crystal & space group & functional & remark & energy of mixing from Sr3As2 and Ba3As2 in the P-3m1 structure [meV/atom] \\
\hline
BaSr2As2 & P-3m1 & RPA@r²SCAN & doubtful: it includes the strain energy of another functional's geometry & -36.44 \\